Computed values

According to DFT (r2SCAN), LaCoSi (P4/nmm, tetragonal) has a volume of 20.2 Å3/atom.
At the r²SCAN+U level, Ca3FeSnO6 (R-3c) (remark: the magnetic order is undecided) shows a max. atomic moment of 3.50 μ_B, a net magnetization of 0.00 T and an E(lowest non-FM order) − E(FM) of -1 meV per magnetic atom.
According to r²SCAN+rVV10, HgIBr (Pmn21, orthorhombic) has a calculated density of 6.34 g cm⁻³, an energy relative to competing phases of 0 meV/atom and a cohesive energy of 1.66 eV/atom.
At the DFT (r2SCAN) level, Pd4Au5Sn3 (P4/mmm, tetragonal) (NM calculation) shows a shear modulus G of 20 GPa and a Young's modulus of 58 GPa.
According to r²SCAN+U, Rb2NiFeO4 (C2, monoclinic) has a volume of 16.5 Å3/atom.
At the hybrid DFT (HSE06) level, Bi2Ge7Te10 (R3m, rhombohedral) shows a calculated energy band gap of 0.31 eV.
According to r²SCAN+rVV10, Li3YI6 (C2) has a calculated density of 4.40 g cm⁻³, an energy relative to competing phases of 3 meV/atom and a cohesive energy of 3.26 eV/atom.
At the hybrid DFT (HSE06) level, Tl3VO4 (I-42m, tetragonal) shows a calculated energy band gap of 1.78 eV.
According to DFT (r2SCAN), LaGdNi2 (Amm2) has a calculated density of 8.02 g cm⁻³, an energy relative to competing phases of 13 meV/atom, a cohesive energy of 4.59 eV/atom and an electronic density of states at the Fermi level N(E_F) of 0.73 per eV per atom.
At the DFT (r2SCAN) level, Cs2Ni3Se4 (Fmmm) shows a high-frequency dielectric constant ε_∞ (r2SCAN) of 7.04.
At the DFT (r2SCAN) level, CmAu2Ge2 (P21/m, monoclinic) shows a calculated density of 12.80 g cm⁻³, a cohesive energy of 4.15 eV/atom and an electronic density of states at the Fermi level N(E_F) of 0.29 per eV per atom.
At the DFT (r2SCAN) level, MoPt2Zn (P4/mmm, tetragonal) shows a volume of 14.7 Å3/atom.